Simulation summary

InBiS3 in C2/m, no. 12 was studied in r²SCAN+D3(BJ), where its average Bi-site bond length (5 nearest neighbors) equals 2.791 Å.